DFT results

When a Ga atom (bonded to 4 O; 3.92 Å from the defect) at interstitial H (charge -1; as a hydroxyl; nearest metals Zn at 2.3 Å, Ga at 2.5 Å, Zn at 2.8 Å, Ga at 2.9 Å and Ga at 3.2 Å) in amorphous InGaZnO4 is calculated with DFT-r2SCAN (remark: such values missed their lab check; a learned potential made the glass; it may ionize in a larger cell; metals trap two of the electrons, and in HSE06 such forms are almost never as stable as charge +1; includes a lasting rearrangement of the glass), the ⁷¹Ga quadrupole coupling C_Q (eQV_zz/h) is 20.1 MHz and the EFG asymmetry parameter η is 0.59.